Computed values

Task: estimate the PBEsol ΔSCF on r2SCAN+rVV10 geometries result for a surface N atom (bonded to H and Si, and to Ir of the adsorbate; accepting an H bond from N; 0.2 Å above the adsorbate-free surface's top heavy atom) beside the adsorbed product of the step N-H* + Ir(acac)3 → N-Ir(acac)2* + Hacac on β-Si3N4(0001) with 6.0 NH2 and 6.0 NH per nm² (coverage 0.67 per nm²) (remark: its lab check passed, but had no case like this; the product may have lower forms).
Answer: EB(N 1s) (adsorbate-free surface E_vac = 0, calibrated to one experimental line) 400.45 eV and N 1s CLS relative to the substrate component -0.10 eV

Task: estimate the RPBE-D3//r2SCAN+rVV10 result for GeH4 adsorbed on α-quartz SiO2(0001) with 9.7 geminal silanols per nm² (coverage 0.70 per nm², intact) (remark: the same calculation in r2SCAN+rVV10 missed its lab check).
Answer: binding energy to the surface (negative if bound) -0.18 eV

Q: What does transition-state theory on r2SCAN+rVV10 give for MoO2Cl2 adsorbed on a full inhibitor layer of aniline (bound by aniline → C6H6N* + ½ H2; 1.9 per nm²) on Ru(0001) (clean surface) (A = 1.57 nm², P = 10 Pa) (remark: not checked against measurements; with estimated vibrations)?
A: The log10 of the equilibrium fractional coverage by the intact molecule at 400 °C, ignoring reactions is 0.0.

Task: estimate the BEEF-vdW on rescaled rev-vdW-DF2 geometries result for a single Pd-for-Si substitution 0.3 Å under the mixed Ni–Si termination of NiSi(111) (off-site relaxation of Pd, indices for a cell with b < a < c) (remark: the same calculation in rev-vdW-DF2 missed its lab check on pure metals).
Answer: Pd_Si defect formation energy with chemical potentials from solid Pd and solid Si 0.39 eV and segregation energy E_seg with respect to the same type of site at a depth of 4.9 Å (negative if this site is favoured) -0.80 eV

Q: What does DFT-r2SCAN give for the metal with the most spin at interstitial H (charge 0; with a neutral H atom or a hole on O) in a-InGaZnO4 (remark: a learned potential made the glass; the isotropic part lacks core polarization; such forms are almost never the stable ones; some sites aren't minima in HSE06; most sites ionize in HSE06)?
A: The isotropic ⁶⁷Zn hyperfine coupling (mean over 17 sites where that is Zn) is -38.0 MHz, the isotropic ⁶⁷Zn hyperfine coupling (lowest of 17 sites where that is Zn) is -69.0 MHz, the isotropic ⁶⁷Zn hyperfine coupling (highest of 17 sites where that is Zn) is 11.0 MHz and the scatter (1σ) of the isotropic ⁶⁷Zn hyperfine coupling (over 17 sites where that is Zn) is 24 MHz.

Task: estimate the r2SCAN-D4//ωB97X-D3(BJ) result for gaseous PbOF (name: fluorooxolead) (remark: not checked against measurements).
Answer: vertical ionisation energy (VIE) 10.48 eV, EA_vert 2.45 eV, EA_ad 2.75 eV and anion VDE 3.09 eV

Q: What does HSE06 ΔSCF on r2SCAN+rVV10 geometries give for an Al atom (bonded to 3 C, and to O of the surface) of intact adsorbed AlMe3 on Si(100)-(2×1):H,OH with one of each on every dimer and all OH along the same edge of the row (surface coverage 0.85 nm⁻²) (remark: its lab check passed, but had no case like this; its calibration, in a metal, may not carry over; at best metastable, as a reacted form is lower)?
A: The EB(Al 2p3/2) (adsorbate-free surface E_vac = 0, calibrated to one experimental line) is 76.72 eV.

Q: What does scalar-relativistic r2SCAN give for an isolated pair of neutral As and Rb atoms (lowest electronic state found, positive if the Rb end is positive)?
A: The dipole moment with the atoms 1.3 Å apart is 4.78 D, the dipole moment with the atoms 1.4 Å apart is 5.08 D, the dipole moment with the atoms 1.5 Å apart is 5.37 D, the dipole moment with the atoms 1.6 Å apart is 5.65 D, the dipole moment with the atoms 1.8 Å apart is 6.15 D and the dipole moment with the atoms 2 Å apart is 6.64 D.

Task: estimate the scalar-relativistic r2SCAN result for a free pair of neutral phosphorus and strontium atoms (most stable electronic state found, E = 0 for the dissociated atoms) (remark: not checked against measurements).
Answer: interaction energy at a separation of 1.8 Å 3.758 eV, interaction energy at a separation of 2 Å 0.640 eV, interaction energy at a separation of 2.2 Å -0.779 eV and interaction energy at a separation of 2.4 Å -1.350 eV

Task: estimate the DFT-r2SCAN result for cleavage on the (0001) plane of Ti (titanium) (space group P63/mmc) (remark: this method missed its lab check; in r2SCAN the structure is unstable, or nearly so, even before it's strained; r2SCAN probably overstates the clean faces' magnetism; leaves out plastic flow and lattice trapping).
Answer: K_Ic (Griffith) 0.79 MPa m^0.5

Q: What does DFT-PBEsol give for interstitial O in a stack of orthorhombic Hf0.5Zr0.5O2 between TiN(111) electrodes with 5.6 more O per nm² (in the electrode, 2.6 Å from interface 1, 6.3×10¹³ cm⁻²) (remark: one site in one model)?
A: The Bader charge on O is -1.14 e.

Q: What does DFT-r2SCAN give for the 78 O atoms in gallium zinc oxide (amorphous, 1 Ga per 5 Zn) (quenched sample no. 2, free of defects) (remark: not checked against measurements; a learned potential made the glass)?
A: The standard deviation of the initial-state O 1s core-level shift across atoms is 0.38 eV, the minimum minus mean O 1s binding energy in the initial-state approximation is -1.06 eV and the max. initial-state O 1s BE shift (vs. the mean of these O atoms) is 0.72 eV.

Q: What does DLPNO-CCSD(T)/CBS//B3LYP-D4 plus ωB97M-V/SMD solvation give for the aqueous cleavage of the Si-Cl bond of Si(OSiH3)2(OH)-Cl (a cluster model of SiO2 with leftover Cl) by F⁻ (3 extra explicit H2O, [etchant] = 1 M, associative pathway) (remark: this method missed its lab check; the change with temperature is unreliable)?
A: The log10 k (Eyring, per bond, k in s⁻¹, 80 °C, 1 M etchant) is 6.4.

Task: estimate the scalar-relativistic ωB97M-V result for a free pair of neutral lithium and calcium atoms (most stable electronic state found within the spin-unrestricted approach) (remark: unlike r2SCAN's).
Answer: N↑ − N↓ at 1.6 Å separation 1

Q: What does HSE06+D3(BJ) give for a dangling bond on an O atom bonded to two Hf, near the interface between amorphous HfO2 and 1L MoS2 (1.2 Å into the a-HfO2 from interface 1) (remark: one site in one model; a metastable level; the glass itself may hold the carrier; this method missed its lab check)?
A: The CTL (+1/0) referenced to the VBM of single-layer MoS2 is 0.52 eV, the transition level below conduction band of monolayer MoS2 (+1/0) is 1.60 eV, the thermodynamic transition level ε(+1/0) relative to the valence band maximum of amorphous HfO2 is 1.34 eV, the (+1/0) charge transition level below the CBM of amorphous HfO2 is 4.21 eV, the CTL (0/-1) referenced to the VBM of single-layer MoS2 is 0.06 eV and the transition level below conduction band of monolayer MoS2 (0/-1) is 2.06 eV.

Q: What does optB88-vdW//rev-vdW-DF2 give for splitting of chemisorbed SiF3CH3 into adsorbed SiF2CH3 and a fluorine adatom on Si-terminated C54-type TiSi2(111) (remark: not checked against measurements)?
A: The reaction energy at infinite separation of the adsorbed species is 0.25 eV.

Task: estimate the B2GP-PLYP-D3(BJ)//ωB97X-D3(BJ) result for the formation of the CCl⁺/Cl⁻ ion pair in electron collisions with free CCl2 molecules (remark: not checked against measurements).
Answer: thermochemical threshold Eth(0 K) 8.59 eV

Task: estimate the DFT-PBEsol result for diffusion of aluminum-site zinc via aluminum vacancies in corundum (aluminum(III) oxide) (path: the lowest for long-range travel along one line, charge -4) (remark: the pair may not be bound; not checked against measurements).
Answer: diffusion barrier 2.25 eV

Q: What does PBE0-D3(BJ) on r2SCAN+rVV10 geometries give for the reaction Si-N + HF → Si-F + H-N of one molecule with one Si-N bond in amorphous Si4O5N2 (at one 1.73 Å bond picked as typical, with the attacked Si bonded to 2 O and 2 N, and the leaving N to 3 Si at angles of 107° and 129° to the bond) (remark: not checked against measurements; a learned potential made the glass)?
A: The energy of the molecular precursor state relative to the gas-phase molecule plus the empty glass is -0.35 eV.

Task: estimate the r2SCAN+rVV10 result for the (111) surface of cubic bixbyite In2O3, initially clean, following adsorption of 3.4 HBr nm⁻² (1.78 nm^2 surface supercell).
Answer: mean Bader charge of added H bonded to 1 O 0.60 e and average H–O bond length of added H bonded to 1 O 0.982 angstrom

Task: estimate the optB88-vdW//rev-vdW-DF2 result for the reaction SiH2Cl2* → SiH2Cl* + Cl* on Ru/Si-terminated CsCl-type RuSi(110) (remark: the same calculation in rev-vdW-DF2 missed its lab check; it probably has a faster way to split).
Answer: activation energy from the adsorbed reactant 0.88 eV and TS energy vs. gas-phase reactant -0.64 eV

Task: estimate the ωB97M-V//ωB97X-D3(BJ) result for the gas-phase ion-pair formation e⁻ + Rh(NH2)(chd) → Rh(NH2)⁻ + chd⁺ + e⁻ (chd: 1,3-cyclohexadiene) (remark: not checked against measurements; the double hybrid and the other functionals disagree; spin-contaminated).
Answer: thermochemical threshold Eth(0 K) 9.91 eV

Task: estimate the RPBE on r2SCAN+rVV10 geometries result for lone gold adatom on suspended monolayer 1H-WSe2 with one oxygen dopant replacing an Se atom of the upper face (remark: the same calculation in r2SCAN+rVV10 missed its lab check).
Answer: −ΔE_ads at the most stable site, relative to the free atom 0.27 eV, ETS − E_free atom for penetration through the sheet 4.66 eV, most favorable site energy, adatom on the perfect sheet as reference -0.01 eV and transition-state energy for passing through the sheet, relative to an adatom on the pristine sheet 4.91 eV

Task: estimate the RPBE on r2SCAN geometries result for Ta-site Pd in amorphous Ta36Si14N50 (site average) (remark: not checked against measurements; a learned potential made the glass; the glass settled further at some sites; some hops differ from the host atom's; only 1 site gave a value; sites were chosen for an easy hop of the host's atom).
Answer: impurity–vacancy binding energy with a neighboring V_Ta (positive values mean attraction) -0.75 eV and vacancy-hop activation energy relative to Ta self-diffusion (migration barrier difference minus binding energy) -0.01 eV

Q: What does transition-state theory on r2SCAN+rVV10 give for the reaction [C4H12NSi]H* + Ru(EtCp)2 → [C4H12NSi]Ru(EtCp)* + EtCpH (Ru(EtCp)2 = bis(ethylcyclopentadienyl)ruthenium) at a full inhibitor layer of bis(dimethylamino)dimethylsilane (bound by SiMe2(NMe2)2 + 2 H* → SiC4H13N* + C2H7N; 2.0 per nm²), less one molecule per cell, on a-WO3 with 4.1 OH/nm² (W native oxide model) (A = 1.46 nm², P = 10 Pa) (remark: not checked against measurements; a structure isn't fully relaxed; one patch of a glass that a learned potential made; with estimated vibrations)?
A: The lg(r_net / s⁻¹) per site, competing pathways excluded, T = 150 °C is -29.7, the lg(r_net / s⁻¹) per site, competing pathways excluded, T = 250 °C is -24.3 and the lg(r_net / s⁻¹) per site, competing pathways excluded, T = 350 °C is -20.5.

Task: estimate the r2SCAN+rVV10 result for wurtzite Al0.75Sc0.25N with hafnium substituted on 12.5% of cation sites and a compensating cation-vacancy concentration of 4.17% of cation sites (fully relaxed, single Al28Sc12Hf6N48 SQS, single domain) (remark: not checked against measurements).
Answer: elastic tensor component C11 286 GPa, elastic tensor component C12 161 GPa, elastic tensor component C13 126 GPa, elastic tensor component C33 194 GPa and elastic tensor component C44 112 GPa

Q: What does r2SCAN+rVV10 give for a free-standing (010) film of 6 cation layers cut from antipolar orthorhombic (Pbca) HfO2 (indexed on a 10.0 × 5.2 × 5.0 Å cell, with 2 H2O taken up on each face per 50 Å² cell) (remark: not checked against measurements)?
A: The layer-averaged cation Bader charge (cation layer 1 from the surface, mean of top and bottom) is 2.65 e, the layer-averaged cation Bader charge (cation layer 2 from the surface, mean of top and bottom) is 2.66 e and the layer-averaged cation Bader charge (cation layer 3 from the surface, mean of top and bottom) is 2.66 e.

Q: What does RPBE//r2SCAN+rVV10 give for the reaction SiH2CH3* → SiH(CH3)* + H* (decomposition of an adsorbed fragment; the group's H moves to a surface Si atom that is three or more bonds from its site, and its Si atom bonds to a surface Ge atom that is two bonds from its site) at the two atoms of one dimer (Si-SiH2CH3 and Si-H) on otherwise clean Si0.5Ge0.5(001)-2×1, strained to the lattice of Si (−2.0%) (2.36 nm² cell) (remark: r2SCAN+rVV10 missed its lab check on barriers; a spin crossing wasn't calculated; a state with two lone dangling bonds may have a lower, spin-polarized form; a structure isn't fully relaxed; one random arrangement of the alloy)?
A: The barrier height with respect to the start of the path is 1.27 eV and the ΔE‡_rev is 0.96 eV.

Task: estimate the r2SCAN ΔSCF on r2SCAN+rVV10 geometries result for a surface Zr atom (bonded to 7 O, and to N of the adsorbate; 1.1 Å below the adsorbate-free surface's top heavy atom) beside the adsorbed product of the step O-H* + O-Hf(C5H5)(NMe2)2* → (O)2Hf(C5H5)(NMe2)* + HNMe2 (earlier: HfCp(NMe2)3 binds at O-H and loses NMe2 as HNMe2) on hydroxylated m-ZrO2(-111) slab with 4.5 bridge-bonded OH per nm² of surface (surface coverage 0.75 nm⁻²) (remark: its lab check passed, but had no case like this; the product may have lower forms; less sure for a transition metal in a compound).
Answer: Zr 3d5/2 CLS relative to the substrate component 0.24 eV, initial-state component of the Zr 3d5/2 binding energy shift with respect to the substrate line 0.35 eV and final-state contribution to the Zr 3d5/2 core-level shift relative to the substrate peak -0.11 eV

Task: estimate the HISS result for the N_O defect in a-In-Ga-Zn-O with a cation ratio of In:Ga:Zn = 10:1:1 (O site, originally CN = 4 with r(O–In) = 2.11, 2.18, 2.20, 2.44 Å) (remark: a learned potential made the glass; not checked against measurements, and a related check on crystals missed; a single hole may be bound too weakly; one site in one model).
Answer: donor ionization energy (+1/0) 0.37 eV, trap depth Ec − Et (0/-1) 0.62 eV, trap level Et − Ev (+1/0) 2.47 eV and acceptor ionization energy (0/-1) 2.22 eV

Q: What does PBE0-D3(BJ)/SMD//B3LYP-D4 with no outer waters give for the aqueous conversion of [Cu(C2H3O2)(OH)(H2O)3] (square pyramidal, doublet, ligand bound by 1 carboxyl O) to [Cu(C2H3O2)(OH)(H2O)2] (square planar, doublet, ligand bound by 1 carboxyl O) (balanced by liquid water; ligand, in any protonation state: acetate) (remark: not checked against measurements)?
A: The standard Gibbs free energy change at 25 °C is -0.2 kJ mol⁻¹.

Task: estimate the r2SCAN on PBEsol geometries result for randomly placed Rh vacancies in RhSi (rhodium monosilicide) (space group Pnma) (Rh-site fraction 24%, overall site fraction 12.0/100).
Answer: approximate relative contribution of silicon to the PDOS at EF 18 % and approximate relative contribution of rhodium to the PDOS at EF 82 %